DFT results

Task: estimate the r²SCAN result for Ni4Pd in Immm.
Answer: elongation of the Wulff shape 1.014, Wulff shape flatness 1.02, Wulff area fraction of the main facet family 40 %, weighted surface energy of the Wulff shape 1.94 J/m², formation energy E$_{f}$ of 5 nm NPs 0.216 eV per atom and equilibrium morphology sphericity 0.93

Task: estimate the r²SCAN result for the S interstitial (S$_\text{i}$) in B27 titanium monosilicide.
Answer: binding energy (BE) of one additional S atom -2.75 eV, excess volume of the cell with one added S atom over the pristine cell 18.1 Å³ and ΔM$_{tot}$ of the cell on adding one S atom 0.00 μ_B

Q: What does r²SCAN give for the (10-14) surface of ScZrC2 in R-3m?
A: The molecular H$_{2}$O adsorption energy (DFT, r2SCAN) is -0.70 eV.

Q: What does PET-MAD give for the Sn$_{3}$Ni$_{20}$B$_{6}$(111) surface in Fm$\bar{3}$m, cubic?
A: The MLIP molecular adsorption energy of H$_{2}$O (MLIP-relaxed structures) is -0.50 eV.

Task: estimate the r2SCANh result for W$_{16}$Sc$_{15}$LuN$_{48}$ in R3, rhombohedral.
Answer: volume per atom 11.5 A^3/atom

Task: estimate the r²SCAN result for BaSrSiS4 in Pnma.
Answer: calculated energy band gap 3.40 eV

Q: What does HSE06 give for SnAuCsS$_{3}$ in C2/m, monoclinic?
A: The calculated minimum direct energy gap is 2.62 eV and the calculated SOC-corrected band gap is 2.45 eV.

Task: estimate the r²SCAN result for Al$_{5}$Co in I4/mcm, tetragonal.
Answer: B$_{0}$ 110 GPa

Task: estimate the r2SCAN+rVV10 result for the SnGeO$_{4}$(201) surface in P$\bar{4}$2$_{1}$m, tetragonal.
Answer: surface energy γ 1.47 J/m²

Task: estimate the r2SCAN+U result for delafossite CuRhO2 in R-3m (face: (0 0 1)).
Answer: weighted surface energy of the Wulff shape 1.32 J/m², Wulff area fraction of the main facet family 74 %, Wulff shape flatness 1, elongation of the Wulff shape 1.4, equilibrium morphology sphericity 0.88 and formation energy E$_{f}$ of 5 nm NPs -0.749 eV per atom

Task: estimate the PBEsol result for MnFe3Al4 in Im-3m.
Answer: shear modulus 112 GPa and Young's modulus 278 GPa

Q: What does rev-vdW-DF2 give for Zr$_{3}$NaTe$_{6}$ in P$\bar{3}$m1, trigonal?
A: The net magnetization is 0.00 μB/atom.

Q: What does HSE06 give for Ba3TlN in C2/m?
A: The calculated energy band gap is 0.00 eV.

Q: What does r²SCAN give for TaTi$_{4}$Ge$_{3}$ in I4/mcm, tetragonal?
A: The B$_{0}$ is 151 GPa.

Q: What does r²SCAN give for Sn$_{2}$AlCo$_{2}$ in P$\bar{3}$m1, trigonal?
A: The ΔE$_{f}$ is -0.06 eV per atom.

Q: What does the study of a defect in HSE06 (with r2SCAN+rVV10's lattice and size correction) give for the Te vacancy (V$_\text{Te}$) in AuCsTe in Pmma, orthorhombic?
A: The HSE06-calculated depth of the deepest anion vacancy defect level, measured from the nearer of the VBM and CBM is 0.21 eV and the HSE06 donor charge transition level below the conduction band minimum is 1.58 eV.

Q: What does r²SCAN give for PtZnGa in P63/mmc?
A: The net magnetization is 0.00 μB/atom.

Q: What does r²SCAN give for the delta-hafnium(III) nitride(100) surface (remark: on (100), with the saddle 0.43 eV below the gas)?
A: The energy barrier for dissociating gaseous H$_{2}$O on the surface (r²SCAN) is 0.00 eV.

Task: estimate the r²SCAN result for the MnBi$_{11}$F$_{36}$(001) surface in C2, monoclinic.
Answer: surface energy γ 0.33 J/m²

Q: What does HSE06+D3 give for SnHgAg$_{2}$Te$_{2}$Se$_{2}$ in C2, monoclinic?
A: The ΔE$_{f}$ is -0.21 eV per atom.

Task: estimate the HSE06 result for PtSiSb in Pbca, orthorhombic.
Answer: calculated minimum direct energy gap 0.59 eV and calculated SOC-corrected band gap 0.41 eV

Task: estimate the HSE06+D3 result for In$_{3}$AgAs$_{2}$Te$_{2}$ in P$\bar{4}$m2, tetragonal.
Answer: volume per atom 29.7 A^3/atom

Task: estimate the r2SCAN+rVV10 result for the AgCu$_{2}$Sc$_{3}$(102) surface in P4/mmm, tetragonal.
Answer: work function 3.60 eV

Task: estimate the r²SCAN result for Ni$_{10}$YLa in Pmmm, orthorhombic.
Answer: ρ 8.28 g/cm^3, signed distance to the hull of all other phases (positive above) 2 meV atom⁻¹, cohesive energy per atom 4.81 eV per atom and density of states at the Fermi energy 0.70 per eV per atom